| formula | symmetry | case | method | calculated minimum direct band gap [eV] | observed |
|---|---|---|---|---|---|
| CaCd2As2 | P-3m1 | on the lattice of CaZn2As2 | DFT-PBEsol | 0.462 | - |
| B1 NaCl | - | ε_[110] = -1.6%, uniaxial | PW91 | 5.187 | unstrained NaCl (Fm-3m): band gap = 9.0 eV (approximate, optical absorption) |